Calculated properties

ordered Al0.1In0.3Ga0.6P [P1, triclinic] / GFN1-xTB (tight binding) / volume per atom 23.2 Å³ per atom
BaBiCl3I3Li [P1, triclinic] / SevenNet-l3i5 (machine-learned potential) / volume per atom 36.8 Å³ per atom
AuNbSe2 [P6_3/mmc, hexagonal] / DFT (r2SCAN) / volume per atom 21.4 Å³ per atom
BaKSb [P6_3/mmc, hexagonal] / PET-OMAD-S (machine-learned potential) / volume per atom 37.5 Å³ per atom
ordered In0.6Al0.4Sb [I-4m2, tetragonal] / DFT (PBEsol) / volume per atom 32.3 Å³ per atom
GeTaY [P4/nmm, tetragonal] / SevenNet-0 (machine-learned potential) / volume per atom 21.2 Å³ per atom
Ti2Fe2CoIrIn2 [P-4m2] / SevenNet-0 (machine-learned potential) / volume per atom 14.7 Å³ per atom
AuCu2GaTe4 [Amm2, orthorhombic] / DFT (r2SCAN) / volume per atom 27.3 Å³ per atom
TeZr3 [P4/mmm, tetragonal] / DFT (r2SCAN) / volume per atom 22.5 Å³ per atom
AlBiHRb [P3m1, trigonal] / hybrid DFT (HSE06) / volume per atom 28.3 Å³ per atom
MoWSb3 [Cm] / SOGGA / volume per atom 20.4 Å³ per atom
Sc4C2SbTe [P-6m2] / DFT (r2SCAN) / volume per atom 18.1 Å³ per atom